{"compound": "SnGeS2Se2", "system": "sheet", "method": "r²SCAN", "remark": "without LO-TO splitting", "maximum zone-center phonon frequency (no LO-TO splitting) [1/cm]": 351}
{"compound": "TiVO4", "space_group": "#119", "method": "SevenNet-l3i5 (machine-learned potential)", "remark": "without LO-TO splitting", "maximum zone-center phonon frequency (no LO-TO splitting) [1/cm]": 489}
{"compound": "CaLu3Se4", "space_group": "#65", "method": "SevenNet-0 (machine-learned potential)", "remark": "without LO-TO splitting", "maximum zone-center phonon frequency (no LO-TO splitting) [1/cm]": 206}
{"compound": "SnS2", "system": "two-dimensional (2D) nanosheet", "method": "PBEsol", "remark": "without LO-TO splitting", "maximum zone-center phonon frequency (no LO-TO splitting) [1/cm]": 356}
{"compound": "BaCaBi", "space_group": "#129", "method": "PBEsol", "remark": "without LO-TO splitting", "maximum zone-center phonon frequency (no LO-TO splitting) [1/cm]": 193}
{"compound": "CsTlRuCl6", "space_group": "#216", "method": "SevenNet-l3i5 (machine-learned potential)", "remark": "without LO-TO splitting", "maximum zone-center phonon frequency (no LO-TO splitting) [1/cm]": 312}
{"compound": "InZrCu4", "space_group": "#216", "method": "PET-OMAD-S (machine-learned potential)", "remark": "without LO-TO splitting", "maximum zone-center phonon frequency (no LO-TO splitting) [1/cm]": 295}
{"compound": "AuCu3-type YSn3", "method": "AM05", "remark": "without LO-TO splitting", "maximum zone-center phonon frequency (no LO-TO splitting) [1/cm]": 153}